{"formula": "scheelite ScVO₄", "case": "gallium at the vanadium position (Ga_V), substituted fraction x = 1/8", "xc": "MS0", "net spin magnetic moment per cell [Bohr magnetons]": 2, "highest spin magnetic moment among all atomic sites [Bohr magnetons]": 0.313}